First-principles data

Ga_Ru defect 4.6 Å below the Ru(10$\bar{1}$0) surface by rev-vdW-DF2 (remark: this method missed its lab check on pure metals) -> substitution energy E$_{sub}$ with GaH$_3$ gas minus 3/2 H$_2$ as the Ga reservoir and solid Ru as the Ru reservoir -1.47 eV
Ti in place of one Al atom 2.1 Å below the Al/Co-terminated CoAl(110) surface by r2SCAN+rVV10 on rescaled rev-vdW-DF2 geometries (remark: the same calculation in rev-vdW-DF2 missed its lab check on pure metals; the slab may have a lower magnetic state) -> Ti-for-Al substitution energy vs. solid titanium and aluminum -0.18 eV, energy of the impurity at this site relative to the same kind of site 4.1 Å deep (negative means more stable here) -0.25 eV
Ru in place of one Si atom 3.2 Å below the Si-terminated Mo3Si(110) surface by RPBE on rescaled rev-vdW-DF2 geometries (remark: the same calculation in rev-vdW-DF2 missed its lab check on pure metals) -> Ru-for-Si substitution energy vs. solid ruthenium and silicon 1.69 eV
H in place of one Si atom 0.3 Å below the Ni/Si-terminated NiSi(111) surface, axes b < a < c, H sits at the side of the vacancy, whose formation is included by BEEF-vdW on rescaled rev-vdW-DF2 geometries (remark: the same calculation in rev-vdW-DF2 missed its lab check on pure metals) -> substitution energy (H taken from gaseous ½ H2, Si returned to solid Si) 0.92 eV, energy of the impurity at this site relative to the same kind of site 4.9 Å deep (negative means more stable here) -0.75 eV
substitutional B at a top-layer Si site of the Si-terminated NbSi$_2$(10$\bar{1}$2) surface, B moves off-site on relaxation by BEEF-vdW on rescaled rev-vdW-DF2 geometries (remark: the same calculation in rev-vdW-DF2 missed its lab check on pure metals) -> substitution energy E$_{sub}$ with BH$_3$ gas minus 3/2 H$_2$ as the B reservoir and solid Si as the Si reservoir 0.24 eV, energy of the impurity at this site relative to the same kind of site 4.1 Å deep (negative means more stable here) -0.55 eV
Si-terminated MnP-type RhSi(011) with In substituted for one Rh atom 3.3 Å below the surface, cell edges b₀ < a₀ < c₀ by rev-vdW-DF2 (remark: this method missed its lab check on pure metals; a whole plane shifted sideways, so it may depend on the slab's size) -> substitution energy E$_{sub}$ with InH$_3$ gas minus 3/2 H$_2$ as the In reservoir and solid Rh as the Rh reservoir 0.52 eV
substitutional Pt at a top-layer Si site of the Si-terminated PtSi(011) surface, cell edges b₀ < a₀ < c₀ by RPBE on rescaled rev-vdW-DF2 geometries (remark: the same calculation in rev-vdW-DF2 missed its lab check on pure metals) -> Pt-for-Si substitution energy vs. solid platinum and silicon 1.01 eV, energy of the impurity at this site relative to the same kind of site 5.1 Å deep (negative means more stable here) -0.07 eV
Br in place of one Ir atom 1.8 Å below the Ir(100) surface, Br relaxes off the site by RPBE on rescaled rev-vdW-DF2 geometries (remark: the same calculation in rev-vdW-DF2 missed its lab check on pure metals; the real surface reconstructs, unlike this one; metastable, as the impurity lies over 1 eV lower away from the site) -> Br-for-Ir substitutional energy with μ(Br) = E(HBr, gas) − ½E(H$_2$, gas) and μ(Ir) = E(solid Ir) per atom 4.34 eV, energy of the impurity at this site relative to the same kind of site 3.8 Å deep (negative means more stable here) -0.99 eV
H-substituted tetragonal WSi$_2$(112) (Si-terminated, one Si → H, site depth 4.4 Å), H sits at the side of the vacancy, whose formation is included by RPBE on rescaled rev-vdW-DF2 geometries (remark: the same calculation in rev-vdW-DF2 missed its lab check on pure metals) -> substitution energy (H taken from gaseous ½ H2, Si returned to solid Si) 2.26 eV
C in place of one Si atom 5.3 Å below the Si-terminated ZrSi2(021) surface, axes c < a < b by rev-vdW-DF2 (remark: this method missed its lab check on pure metals) -> ΔE$_f$(C_Si) vs. CH$_4$(g) − 2 H$_2$(g) and solid Si 4.27 eV
substitutional Hf atom in the top layer of Nb(110) by r2SCAN+rVV10 on rescaled rev-vdW-DF2 geometries (remark: the same calculation in rev-vdW-DF2 missed its lab check on pure metals) -> Hf-for-Nb substitution energy vs. solid hafnium and niobium -0.13 eV, energy of the impurity at this site relative to the same kind of site 4.6 Å deep (negative means more stable here) -0.38 eV
Rh on Ta's site in amorphous Ir45Ta55, mean over sites by PBEsol on r2SCAN geometries (remark: not checked against measurements; a learned potential made the glass; only 2 sites gave a value) -> E$_{sub}$ (vs. bulk Rh and bulk Ta) -0.42 eV